Within r2SCAN meta-GGA, Al4 Sb2 Se1 Sn1 (I-42m) (same cell size and shape as Ga4SnSb2Se) is found to have an elastic constant C13 of 41.80 GPa, an elastic constant C33 of 84.53 GPa, an elastic constant C44 of 39.05 GPa, a Poisson's ratio from the Hill-averaged bulk and shear moduli of 0.269, a longitudinal sound velocity v_l (polycrystalline) of 4.882 km/s and a speed of sound (shear waves, polycrystal) of 2.743 km/s.
HfIr5Al4 (P4/mmm) (+0.75% uniaxial strain along [001]) was studied in mBEEF, where its volume per atom equals 13.8 Å³/atom.